DFT results

At the r2SCAN+rVV10 level, the (100) facet of In₄Se₃S₂ (C2/m, No. 12) shows an electron work function of 4.97 eV.